DFT results

[LC-ωPBE-D3(BJ)/SMD//B3LYP-D4] transformation of Si(OH)₃(OSi(OH)₃) into Si(OH)₃(OP(O)(OH)₂) by aqueous H₃PO₄ with release of Si(OH)₄, undissociated molecules at 1 mol/L in pure water, no explicit solvent (remark: checked against only a few measurements): reaction free energy at 25 °C = 7.4 kJ mol⁻¹
[HSE06 (partly with r2SCAN force constants) + T-matrix and Boltzmann transport] β-Ga2O3 in C2/m, Mg on Ga's site, octahedral Ga site, charge -1, no free-carrier scattering, 1e20 defects/cm³, averaged over directions (remark: the same calculation in r2SCAN missed its lab check on dopants that give free carriers; the defect's scattering is probably a little low; probably a little high, from the phonon mesh): relative reduction in κ_ph (300 K) = 3.9 %, defect-induced thermal resistivity at room temperature = 2.5 m K/kW